With r2SCAN, we obtain for intermetallic BaCuAu (P-6m2, No. 187) a V/N of 26.5 Å³/atom.
Calculations on K3AuSn4 (Pmmn) with r2SCAN yield a pressure derivative of the band gap of -117 meV/GPa, a theoretical change in band gap per unit volumetric strain of 1.84 eV and a hydrostatic bulk modulus of 15.8 GPa.
With r2SCAN, we obtain for neodymium scandium germanide (NdScGe) (I4/mmm, No. 139) an Im ε_inter at ħω = 0.5 eV of 19, an Im ε_inter at ħω = 0.75 eV of 15, an Im ε_inter at ħω = 1 eV of 16, an Im ε_inter at ħω = 1.25 eV of 16, an Im ε_inter at ħω = 1.5 eV of 18 and an Im ε_inter at ħω = 2 eV of 19.
Calculations on manganese cobalt silicide (Mn3Co3Si2) (R3m, No. 160) with r2SCAN yield a magnetisation μ0M of 1.04 T and a spin polarization of the density of states at the Fermi level of 100 %.